Computed values

O4 Ru1 Ta1 [P2_1/c] / LDA (remark: doubtful) / ΔHf -2.38 eV per atom
La2ScAlO6 [R-3] / r2SCAN (remark: doubtful: it includes the strain energy of another functional's geometry) / ΔHf -3.75 eV per atom
WO3 [P21/c] / r2SCAN (remark: doubtful: it includes the strain energy of another functional's geometry) / ΔHf -2.27 eV per atom; vs measured: WO3 (monoclinic, P21/c): formation enthalpy -842.7 kJ/mol (298 K)
ScIn3B3 [R3m] / PBE (remark: doubtful: it includes the strain energy of another functional's geometry) / ΔHf 0.48 eV per atom
ordered Ti0.5Zr0.5SiO4 [I-4m2] / PBE (remark: doubtful: it includes the strain energy of another functional's geometry) / ΔHf -2.88 eV per atom
C1 P2 Ta3 [R32] / PBEsol / ΔHf -0.59 eV per atom
Li2 Sc1 Ta1 Te4 [P2/m] / PBE / ΔHf -0.79 eV per atom
Cr4 F13 K1 [I-4] / PBE+U / ΔHf -2.84 eV per atom